Computed values

formula	case	theory	remark	substrate-clamped piezoelectric response d33,f along c [pm/V]
polar Pca2₁ ZrO2 with cation-site fractions of 6.25% Ge and 6.25% Ti	zero external stress, one Zr28Ge2Ti2O64 SQS supercell, one domain, index 1 for the long axis and 3 for the polar axis, pointing along P relative to fluorite	DFT (LDA)	not checked against measurements	-6.97